Simulation summary

Co6 Ge4 Pt1 (P3m1) was studied in hybrid DFT (HSE06) (remark: doubtful), where its volume equals 13.5 Å³/atom. Cd1 O4 Zn1 (P2₁/c) was studied in SevenNet-l3i5 (machine-learned potential), where its volume equals 11.6 Å³/atom. Al4 Ce2 Pd1 Pt5 (Cmmm) was studied in PET-OMat-S (machine-learned potential), where its volume equals 18.2 Å³/atom. Al1 Nb2 Ru4 Ti1 (R3̄m) (-1% (0001) biaxial strain) was studied in hybrid DFT (HSE06), where its volume equals 14.4 Å³/atom. Within DFT (PBEsol), Cs1 Na2 P1 (Fm3̄m) is found to have a volume of 26.5 Å³/atom. As2 Au1 La1 Zn1 (P3m1) was studied in PET-OMat-S (machine-learned potential), where its volume equals 23.2 Å³/atom. Al6 Ti1 W2 (C222) was studied in OFR2, where its volume equals 15.5 Å³/atom. Zr6PdSe2 (P-62m) (at 15 GPa) was studied in DFT (PBEsol), where its volume equals 17.7 Å³/atom.